compound  case  method  remark  isotropic ⁹¹Zr HFCC [MHz]
m-zirconium oxide  zirconium-site strontium complexed with the oxygen vacancy (Sr_Zr–V_O), charge -1, spin 1/2, on the O site with 3 Zr at a mean 2.09 Å, about C1 symmetry, nucleus: Zr with 6 O at 2.00 to 2.28 Å, 3.59 Å from the atom with the most spin  DD-PBE0 on HSE06 geometries  hardly checked against measurements for such a metal; much of the isotropic part may be the PAW potential's error; the isotropic part is numerically unsure by about 3 MHz; the orbital term is left out, and may be large; the isotropic part lacks core polarization  -68.1